ZrTi3Ni12 [P4/mmm] was studied in r2SCAN, where its mean Bader effective charge Q_B of Zr equals 1.57 e, its mean Bader effective charge Q_B of Ti equals 1.47 e and its mean Bader effective charge Q_B of Ni equals -0.50 e.

Within r2SCAN, ZnHf6N3 [P21/m] is found to have a mean Bader effective charge Q_B of Zn of -1.48 e, a mean Bader effective charge Q_B of Hf of 1.23 e and a mean Bader effective charge Q_B of N of -1.97 e.

LaYMg2Au4 [R-3m] was studied in r2SCAN, where its mean Bader effective charge Q_B of La equals 1.61 e, its mean Bader effective charge Q_B of Y equals 1.76 e, its mean Bader effective charge Q_B of Mg equals 1.53 e and its mean Bader effective charge Q_B of Au equals -1.61 e.

ScOs3B4 [Cmcm] was studied in r2SCAN, where its mean Bader effective charge Q_B of Sc equals 1.66 e, its mean Bader effective charge Q_B of Os equals -0.32 e and its mean Bader effective charge Q_B of B equals -0.18 e.